When a (100)-oriented ordered Ga0.2Al0.8As surface [I-4m2] (t_film = 6.0 Å) is calculated with HSE06, the surface energy γ is 0.8 J/m^2.
We ran r²SCAN+D3(BJ)-ATM on a (010)-oriented wolframite-type GaNbO4 surface (t_film = 16.7 Å) and found that its surface energy γ is 1.4 J/m^2.
We ran PBEsol on the (001) surface of U2RhC2 [I4/mmm] (18.5 Å film) and found that its surface energy γ is 2.3 J/m^2.
We ran r²SCAN+SOC on a (10-11)-oriented Ag2 Cu5 surface [R-3m] (t_film = 11.5 Å) (remark: doubtful: it includes the strain energy of another functional's geometry) and found that its surface energy γ is 1.1 J/m^2.
We ran BEEF-vdW on a (100)-oriented Br2 Cd1 Cl2 Rb2 surface [I4/mmm] (t_film = 10.4 Å) (remark: doubtful: it includes the strain energy of another functional's geometry) and found that its surface energy γ is 0.2 J/m^2.
When a (100)-oriented Co1 Pt2 Zr1 surface [I4/mmm] (t_film = 7.8 Å) is calculated with AM05 (remark: doubtful: it includes the strain energy of another functional's geometry), the surface energy γ is 2.7 J/m^2.
When a (110)-oriented Fe1 Pt1 Sb2 Ti2 surface [I-42d] (t_film = 8.5 Å) is calculated with r2SCAN, the surface energy γ is 1.7 J/m^2.
When a (001)-oriented Al2 Au6 Cu1 surface [Fmmm] (t_film = 12.4 Å) is calculated with BEEF-vdW (remark: doubtful: it includes the strain energy of another functional's geometry), the surface energy γ is 0.9 J/m^2.
We ran PBEsol on the (100) surface of YCo2Ga2 [I4/mmm] (8.0 Å film) and found that its surface energy γ is 1.9 J/m^2.
When the (110) surface of TiVMoCo [P4mm] (4.3 Å film) is calculated with PBEsol, the surface energy γ is 2.5 J/m^2.
When a (100)-oriented ordered Ga0.5Al0.5Sb surface [Pmn2_1] (t_film = 4.3 Å) is calculated with HSE06, the surface energy γ is 0.4 J/m^2.
When the (100) surface of RhPd3 [I4/mmm] (5.8 Å film) is calculated with HSE06 (remark: doubtful: it includes the strain energy of another functional's geometry), the surface energy γ is 1.7 J/m^2.
When a (10-10)-oriented Al3 Pd2 Pt1 Zr3 surface [P-62m] (t_film = 11.9 Å) is calculated with PBEsol, the surface energy γ is 2.1 J/m^2.
When the (10-10) surface of Zr2Ga [P63/mmc] (4.2 Å film) is calculated with r2SCAN, the surface energy γ is 2.0 J/m^2.
We ran r2SCAN on the (010) surface of Pt6NiZn2 [Fmmm] (11.2 Å film) (remark: doubtful) and found that its surface energy γ is 1.7 J/m^2.
We ran HSEsol on a (101)-oriented Hf2 Ir3 Mg1 surface [P4/mmm] (t_film = 15.0 Å) (remark: doubtful: it includes the strain energy of another functional's geometry) and found that its surface energy γ is 2.5 J/m^2.
We ran WC on the (100) surface of MoAl [P4/nmm] (9.6 Å film) (remark: doubtful: it includes the strain energy of another functional's geometry) and found that its surface energy γ is 2.8 J/m^2.
We ran r2SCAN on a (100)-oriented Cu1 Lu1 O3 surface [Pnma] (t_film = 12.2 Å) and found that its surface energy γ is 1.2 J/m^2.
When the (10-10) surface of Ca3N2 [R-3c] (5.3 Å film) is calculated with LDA (remark: doubtful: it includes the strain energy of another functional's geometry), the surface energy γ is 1.5 J/m^2.
When a (010)-oriented ordered In0.5Al0.5N surface [Pna2_1] (t_film = 13.3 Å) is calculated with PET-OMAD-S (machine-learned potential), the surface energy γ is 1.8 J/m^2.
When a (11-20)-oriented Bi1 Na1 Rb1 Tl1 surface [R3m] (t_film = 7.9 Å) is calculated with r2SCAN, the surface energy γ is 0.3 J/m^2.
We ran LDA (VWN) on a (100)-oriented Ag1 Hf1 Zn1 surface [I4mm] (t_film = 7.6 Å) (remark: doubtful: it includes the strain energy of another functional's geometry) and found that its surface energy γ is 1.9 J/m^2.
When a (100)-oriented Al6 Ti1 surface [C2/m] (t_film = 14.2 Å) is calculated with EAM (force field), the surface energy γ is 0.9 J/m^2.
When a (100)-oriented Mo1 Ti4 surface [I4/m] (t_film = 7.2 Å) is calculated with HSE06 (remark: doubtful: it includes the strain energy of another functional's geometry), the surface energy γ is 2.5 J/m^2.